Computed values

[transition-state theory on r2SCAN+rVV10] a single Mn adatom on Ru(0001) under 1.5% of biaxial tension (remark: not checked against measurements): rate per path of hopping in the easiest direction (25 °C) = 2.3e+09 s⁻¹, rate per path of hopping in the easiest direction (100 °C) = 9.3e+09 s⁻¹, rate per path of hopping in the easiest direction (250 °C) = 4.5e+10 s⁻¹, rate per path of hopping in the easiest direction (400 °C) = 1.1e+11 s⁻¹
[rev-vdW-DF2//r2SCAN+rVV10] α-cristobalite SiO2(101) with 4.9 single silanols per nm², etch step (*O)SiF2(CH3) + HF(g) + NH3(g) → *OH + NH3(g) + SiF3(CH3)(g) (HF breaking the last Si-O back bond, with NH3 as the proton's relay), 1.63 nm² cell (remark: r2SCAN+rVV10 missed its lab check on barriers; a barrierless path may exist; a higher saddle may lie on the way; the saddle covers only a later part of the step): transition-state energy (relative to the separated reactants) = -0.97 eV